We ran PET-OMAD-S (machine-learned potential) on Au7PdCu (P-31m) and found that its shear modulus (VRH average) is 28.18 GPa, its Young's modulus E in the Hill approximation is 80.01 GPa, its frequency of the highest optical mode at Γ in the computed cell is 179.7 cm-1, its ΔE relative to the P312 configuration is 5.331 meV/atom, its ν_VRH is 0.420 and its vL (polycrystal) is 3.389 km/s.

We ran HSE06+D3 on C8H12S4 (P-1) and found that its average volume per atom is 11 Å3/atom.

When Li2Ti7Nb6O30 (P3) (-4.5% uniaxial strain along [1-100]) is calculated with vdW-DF-cx, the calculated VBM–CBM gap is 2.5 eV.

We ran MACE-MPA-0+D3(BJ) (machine-learned potential) on Ag3NbSeTe3 (R3m) and found that its lowest zone-center optical phonon frequency (negative if imaginary) is 16.78 cm-1.